Computed values

## Ba2 Hg1 Mg1 O4 (P2/m)
DFT (PBEsol) results
lowest optical phonon at the zone centre (negative if imaginary): 18.86 cm⁻¹
mean electronic relative permittivity: 3.863
long-wavelength refractive index (mean over directions): 1.965

## Co1 Mn1 V6 (Cmmm), at a pressure of 5 GPa
hybrid DFT (HSE06) results
volume: 11.8 Å³ per atom

## Hf4Zn2Sn5 (P2/m)
HISS results
volume: 21.1 Å³ per atom

## H6 Na1 Pr1 Ru1 (P4/nmm)
DFT (PBEsol) results
density: 4.716 g/cm³
mean distance to the nearest neighbour: 1.890 Å
lattice constant a: 5.143 Å
lattice constant c: 7.215 Å

## C₄H₈N₃O₄As (P1), at a pressure of 1 GPa
N12 results
remark: doubtful
mean electron effective mass: 4.75 electron masses

## P1 Si1 Ti1 (P4/nmm), +1% uniaxial deformation along [110]
DFT (PBEsol) results
density of states within about 0.2 eV of the Fermi level: 0.359 states/eV per atom
energy relative to the unstrained cell: 1.444 meV/atom
uniaxial stress, positive in tension: 3.300 GPa

## Au1 Ga1 Ni1 Sc1 (P6₃mc)
DFT (PBEsol) results
formation energy: -0.65 eV per atom

## Mo3 S2 Se4 (Cm), (001) biaxial strain, ε∥ = +2.25%, ε⊥ = 0
rev-vdW-DF2 results
energy relative to the unstrained cell: 7.100 meV/atom
mean in-plane stress, positive in tension: 2.608 GPa